crystal	symmetry	theory	hyperbolic bandwidth [eV]	average interband ε₂ between 800 and 2500 nm
V-W-Mo compound V₅W₅Mo₂	C2/m	r²SCAN	0.00	41